Simulation summary

| crystal | case | theory | remark | log10 of the rate constant of the forward reaction in s⁻¹ at 200 °C | log10 of the rate constant of the forward reaction in s⁻¹ at 300 °C | log10 of the rate constant of the forward reaction in s⁻¹ at 400 °C |
|---|---|---|---|---|---|---|
| formation of Mo(CO)3* and C6H6* from Mo(C6H6)(CO)3* on molybdenum (110) precovered with NH at an areal density of 9.1 × 10¹⁴ cm⁻² | 1.75 nm² cell | harmonic transition-state theory on rev-vdW-DF2 | this method missed its lab check on clean surfaces' barriers; the layer rearranges into a lower form than its reference; counts from the reactant's rearranged layer; the top may be too high, as its layer is in a higher form than the reactant's; only an estimate, as no saddle converged; may be too fast, as any rise to the separated fragments isn't counted | -8.2 | -4.2 | -1.4 |
| Rh(hfac)(CO)2(ads) → Rh(hfac)(CO)(ads) + CO(ads) on Rh(211) bearing 5.6 O atoms per square nanometre | 1.78 nm² cell, hfac: hexafluoroacetylacetonate | harmonic transition-state theory on RPBE//rev-vdW-DF2 | may be too fast, as any rise to the separated fragments isn't counted; the reactant is unbound in this method, so this means little | 11.0 | 11.3 | 11.6 |